Calculated properties

We ran MACE-MPA-0 (machine-learned potential) on Sr2AgHgBi2 (P3m1) (+1.5% isotropic strain within the (0001) plane) and found that its volume is 32.3 Å3/atom.
We ran SOGGA on ordered Hf2TiSi0.5Ge1.5 (Amm2) (uniaxially strained by +1.2% along [100]) and found that its volume is 17.3 Å3/atom.
We ran DFT-r2SCAN on Nb16CuPt (Cmmm) (+0.8% isotropic strain within the (010) plane) and found that its electronic DOS in a window of about ±0.4 eV centered on the Fermi energy is 0.949 states/eV per atom, its strain energy is 1.439 meV atom⁻¹ and its mean in-plane normal stress in the tension-positive convention is 1.574 GPa.
We ran LDA (VWN) on MgLa2 (I4/mmm) and found that its electronic DOS in a window of about ±0.2 eV centered on the Fermi energy is 1.278 states/eV per atom and its mean carrier speed at the Fermi energy is 3.239 10⁵ m/s.